At the PBEsol level, silicon substituted for nickel at the (110) twin boundary in MnP-structured NiSi (1.47 solute atoms per nm²) (remark: not checked against measurements) shows an E_seg (best site, relative to the matching site in bulk NiSi, negative if bound) of -0.45 eV.